compound & symmetry & functional & result \\
\hline
Ba₂Ga₄Al & #11 & DFT-r2SCAN & Al 3p orbital occupancy per atom 2.3; occupied Al 3p band center relative to the Fermi level -2.60 eV \\
YSc2Ag & Immm & DFT-r2SCAN & Y 4d orbital occupancy per atom 2.2; occupied Y 4d band center relative to the Fermi level -1.32 eV; Sc 3d orbital occupancy per atom 1.8; occupied Sc 3d band center relative to the Fermi level -0.85 eV; Ag 4d orbital occupancy per atom 9.7; occupied Ag 4d band center relative to the Fermi level -5.30 eV \\